With HSE06-D3(BJ)//r2SCAN+rVV10, we obtain for the reaction N-H* + WF6 → N-WF5* + HF on a-Si3N4 surface bearing 4.3 NH2 groups and 4.3 NH groups per nm² (1.16 nm² cell) (remark: not checked against measurements; its edge-sharing tetrahedra may be unusually reactive; one patch of a glass that a learned potential made; the slab has a lower form) a ΔE_rxn (separated reactants → adsorbed products) of -0.71 eV, an overall reaction energy, separated reactants to separated products of -0.44 eV and an energy required to desorb the gaseous product of 0.27 eV.
Calculations on the etch step (*Si)2SiF2 → the surface without it + SiF2(g) (SiF2 leaving; once the site has reacted with 1 HF) on Si(100)-(2×1), with one H on each dimer atom (1.18 nm² cell) with RPBE//r2SCAN+rVV10 (remark: r2SCAN+rVV10 missed its lab check on desorption) yield a ΔE_rxn including desorption of the products of 2.39 eV.
With r2SCAN+rVV10, we obtain for the reaction BH3(g) → BH2* + H* (dissociative adsorption; BH2 goes to the Ge atom and H to the Si atom) at the two atoms of one dimer (bare Si and bare Ge) on clean Si0.75Ge0.25(001)-(2×1) surface, pseudomorphically strained to Si (−1.0% strain) (2.36 nm² cell) (remark: not checked against measurements; one random arrangement of the alloy; other bonds change too) a ΔE_rxn from the separated reactants to the product of -1.83 eV.
Calculations on Ni(CH2CHCH2)2* -> Ni(CH2CHCH2)(CH2CHCH)* + H* on δ-Ni2Si(100) with Ni termination, in the b < a < c setting with optB88-vdW//rev-vdW-DF2 (remark: this method puts whole depositions too far uphill) yield a reaction energy for separately adsorbed reactants and products of 0.16 eV.
Calculations on the CH3C(O)CHCHCHCH + O → CH3C(O)CHCCHCH + OH reaction with all species adsorbed on Ir(111) with r2SCAN+rVV10//rev-vdW-DF2 (remark: not checked against measurements) yield a reaction energy for separately adsorbed reactants and products of -0.13 eV.
With RPBE//rev-vdW-DF2, we obtain for SiCl3I(ads) → SiCl3(ads) + I(ads) on hexagonal MoSi2(10-11) (Si termination) (remark: not checked against measurements; the surface itself rearranges) a reaction energy for separately adsorbed reactants and products of -0.63 eV.
With RPBE//r2SCAN+rVV10, we obtain for the reaction SiH2Cl* → SiH2* + Cl* (further dissociation; following SiH2Cl2 → SiH2Cl* + Cl*; the grafted Si is bonded to three Ru of the surface) on bare Ru(0001) (1.01 nm² cell) (remark: not checked against measurements; a ligand had already left the adsorbed group, unlike in the equation; the starting fragment isn't quite the equation's) an energy of the products relative to the reactants of 0.13 eV and a ΔEr to the product at the lowest-energy site found of -0.04 eV.
With optB88-vdW//rev-vdW-DF2, we obtain for the reaction TiCpCl* → Ti(Cp)* + Cl* on N/Ti-terminated TiN(100) (remark: this method puts whole depositions too far uphill) a reaction energy for separately adsorbed reactants and products of 1.24 eV.
Calculations on the surface reaction SiH2CH2CHCH2* → SiHCH2CHCH2* + H* on the Si-terminated IrSi(011) surface (axes b < a < c) with r2SCAN+rVV10//rev-vdW-DF2 (remark: not checked against measurements) yield a reaction energy for separately adsorbed reactants and products of -0.31 eV.
With rev-vdW-DF2, we obtain for the CH3CH2C(O)CCHC + O → CH3CHC(O)CCHC + OH reaction with all species adsorbed on Mo(110) (remark: not checked against measurements) a reaction energy for separately adsorbed reactants and products of 0.92 eV.
With PBE0-D3(BJ) on r2SCAN+rVV10 geometries, we obtain for the reaction Si-CH3 + H2 → Si-H + CH4 of one molecule with one Si-CH3 bond in hydrogenated amorphous silicon carbonitride (SiCN:H) with 39% H (modelled as Si36N22C28H54) (at one 1.87 Å bond picked as typical, with the attacked Si bonded to 2 N and 2 C, and the leaving C to 3 H and 1 Si at angles of 107°, 111° and 115° to the bond) (remark: the same calculation in r2SCAN+rVV10 missed its lab check on reaction energies; the glass is a bond-switching model) a reaction energy ΔE (from the isolated molecule and bare glass, byproduct released as gas, negative if favorable) of -0.20 eV.
With r2SCAN+rVV10, we obtain for the reaction O-H* + MoCl5 → O-MoCl4* + HCl at a full inhibitor layer of (dimethylamino)trimethylsilane (bound by SiMe3(NMe2) + H* → SiC3H9* + C2H7N; 2.5 per nm²), less one molecule per cell, on OH-terminated amorphous HfO2 (6.7 OH nm⁻²) (1.19 nm² cell) (remark: not checked against measurements; one patch of a glass that a learned potential made) an overall reaction energy, separated reactants to separated products of -1.51 eV.